Simulation summary

Formula & Symmetry & Theory & Result \\
\hline
MnN$_{2}$H$_{4}$F$_{2}$ & C2/m & r2SCAN+rVV10 & effective mass of electrons 2.80 m0 \\
CoNb2S6 & P-1 & r2SCAN+rVV10 & atomic volume 19.0 Å³ per atom \\